At the TASK on r2SCAN geometries level, Ia-3 In2O3 with 4.8×10²⁰ Ti atoms/cm³ occupying 1.56% of the In positions (uncharged dopants in a regular array, each next to 6 oxygen atoms, r2SCAN lattice as before doping, point symmetry 2 at the dopant, SOC ignored) (remark: not checked against measurements; another form is close in energy, and other methods may prefer it) shows a folding-corrected band slope dE/dk at the Fermi surface relative to the undoped band's of 0.96, a spectral weight retained by the unfolded band at EF of 95 %, a contribution of titanium orbitals to the band on the Fermi surface (FS) of 2.3 % and a pre-doping band weight on the replaced atom at EF of 0.9 %.

According to HSE06 on r2SCAN geometries, V-doped SiGe (F-43m, 6.25% of Si sites substituted, 1.5×10²¹ cm⁻³) (ordered alloy, periodically repeated neutral dopants, lattice constants fixed at the undoped r2SCAN values, no SOC) (remark: not checked against measurements; its carriers are neither clearly free nor bound) has a doped-to-pristine valence band velocity ratio with band folding removed, at the level reached by one hole per dopant of 0.75, a spectral weight kept by the valence band after unfolding, at the nominal EF for one hole per dopant of 64 %, a V character of the VB at the one-hole-per-dopant Fermi level of 14 % and a pristine-crystal projected weight of the VB on the substituted atom at the level one hole per dopant would reach of 2.5 %.

According to DFT-r2SCAN, P-substituted Si3Ge (P-4m2 host, 1.04% P occupancy of the Si sites, 3.8×10²⁰ dopants per cm³) (ordered alloy, neutral dopant array, 4 Si nearest neighbours, unrelaxed cell (undoped r2SCAN lattice), site symmetry -42m, SOC off) (remark: not checked against measurements; another form is close in energy, and other methods may prefer it) has a folding-corrected band slope dE/dk at the Fermi surface relative to the undoped band's of 1, a spectral weight retained by the unfolded band at EF of 99 %, a contribution of phosphorus orbitals to the band on the Fermi surface (FS) of 1.0 % and a pre-doping band weight on the replaced atom at EF of 0.3 %.

At the DFT-r2SCAN level, Ta-substituted anatase TiO2 (I41/amd) ([Ta] = 9.1×10²⁰ cm⁻³, 3.12% of Ti sites) (neutral dopants in a periodic supercell, undoped r2SCAN lattice parameters, without SOC) (remark: not checked against measurements) shows a folding-corrected band slope dE/dk at the Fermi surface relative to the undoped band's of 1, a spectral weight retained by the unfolded band at EF of 99 %, a contribution of tantalum orbitals to the band on the Fermi surface (FS) of 1.0 % and a pre-doping band weight on the replaced atom at EF of 3.0 %.

According to TASK on r2SCAN geometries, Ia-3 In2O3 containing 1.9×10²¹ Ce atoms/cm³ in place of 6.25% of the In atoms (uncharged dopants in a regular array, each next to 6 oxygen atoms, r2SCAN lattice as before doping, point symmetry 2 at the dopant, SOC ignored) (remark: not checked against measurements; another form is close in energy, and other methods may prefer it; dopant states pin the Fermi level, so the carrier count is an estimate) has a band velocity relative to the undoped band's (corrected for the array's band folding, conduction band, at the level that 0.5 electrons per dopant would reach) of 0.94, a spectral weight kept by the unfolded band (conduction band, at the level that 0.5 electrons per dopant would reach) of 85 %, a share of the band on Ce (conduction band, at the level that 0.5 electrons per dopant would reach) of 7.2 % and a share of the band on the replaced atom before doping (conduction band, at the level that 0.5 electrons per dopant would reach) of 3.5 %.

According to TASK on r2SCAN geometries, S-doped GaP (F-43m, 7.7×10²⁰ cm⁻³, 3.12% of P sites substituted) (neutral dopants in a periodic supercell, undoped r2SCAN lattice parameters, without SOC) (remark: not checked against measurements) has a folding-corrected band slope dE/dk at the Fermi surface relative to the undoped band's of 0.98, a spectral weight retained by the unfolded band at EF of 86 %, a contribution of sulfur orbitals to the band on the Fermi surface (FS) of 3.3 % and a pre-doping band weight on the replaced atom at EF of 1.2 %.

According to DFT-r2SCAN, rutile GeO2 (P42/mnm) with Zr on 6.25% of the Ge sites (2.2×10²¹ cm⁻³) (periodic array of neutral dopants, at the undoped r2SCAN lattice, no spin-orbit coupling) (remark: not checked against measurements) has a conduction band velocity renormalization v/v_undoped at the nominal Fermi level for one electron per dopant (corrected for Brillouin-zone folding) of 0.88, a spectral weight retained by the unfolded CB at the energy that one electron per dopant would fill it to of 76 %, a projection of the conduction band onto Zr atoms at the Fermi energy for one electron per dopant atom of 8.3 % and a projection of the pristine host conduction band onto the atom the dopant replaces, at the Fermi energy assuming one electron per dopant of 3.3 %.

According to TASK on r2SCAN geometries, cubic ZnS (F-43m) doped with In on 1.56% of the Zn sites (4.0×10²⁰ cm⁻³) (neutral dopants in a periodic supercell, undoped r2SCAN lattice parameters, without SOC) (remark: not checked against measurements) has a conduction band velocity renormalization v/v_undoped at the nominal Fermi level for one electron per dopant (corrected for Brillouin-zone folding) of 0.97, a spectral weight retained by the unfolded CB at the energy that one electron per dopant would fill it to of 90 %, a projection of the conduction band onto In atoms at the Fermi energy for one electron per dopant atom of 1.3 % and a projection of the pristine host conduction band onto the atom the dopant replaces, at the Fermi energy assuming one electron per dopant of 0.7 %.

According to HSE06 on r2SCAN geometries, Ge-doped AlSb (F-43m, 6.25% of Sb sites substituted, 1.1×10²¹ cm⁻³) (periodically arranged neutral impurities, cell dimensions from r2SCAN+rVV10 for the undoped crystal, no spin-orbit interaction) (remark: not checked against measurements) has a folding-corrected band slope dE/dk at the Fermi surface relative to the undoped band's of 1.01, a spectral weight retained by the unfolded band at EF of 95 %, a contribution of germanium orbitals to the band on the Fermi surface (FS) of 6.8 % and a pre-doping band weight on the replaced atom at EF of 5.4 %.

At the DFT-r2SCAN level, Mg-doped AlAs (F-43m, 3.4×10²⁰ cm⁻³, 1.56% of Al sites substituted) (neutral dopants in a periodic supercell, undoped r2SCAN lattice parameters, without SOC) (remark: not checked against measurements) shows a folding-corrected band slope dE/dk at the Fermi surface relative to the undoped band's of 0.91, a spectral weight retained by the unfolded band at EF of 84 %, a contribution of magnesium orbitals to the band on the Fermi surface (FS) of 0.8 % and a pre-doping band weight on the replaced atom at EF of 0.3 %.

At the HSE06 on r2SCAN geometries level, anatase TiO2 (I41/amd) with Si on 6.25% of the Ti sites (1.8×10²¹ cm⁻³) (periodic array of neutral dopants, at the undoped r2SCAN lattice, no spin-orbit coupling) (remark: not checked against measurements) shows a conduction band velocity renormalization v/v_undoped at the nominal Fermi level for one electron per dopant (corrected for Brillouin-zone folding) of 0.96, a spectral weight retained by the unfolded CB at the energy that one electron per dopant would fill it to of 91 %, a projection of the conduction band onto Si atoms at the Fermi energy for one electron per dopant atom of 0.0 % and a projection of the pristine host conduction band onto the atom the dopant replaces, at the Fermi energy assuming one electron per dopant of 6.0 %.

At the TASK on r2SCAN geometries level, InAlP2 (P-4m2) with Si on 3.12% of the Al sites (3.4×10²⁰ cm⁻³) (ordered alloy, periodic array of neutral dopants, at the undoped r2SCAN lattice, no spin-orbit coupling) (remark: not checked against measurements) shows a folding-corrected band slope dE/dk at the Fermi surface relative to the undoped band's of 0.93, a spectral weight retained by the unfolded band at EF of 87 %, a contribution of silicon orbitals to the band on the Fermi surface (FS) of 4.4 % and a pre-doping band weight on the replaced atom at EF of 0.6 %.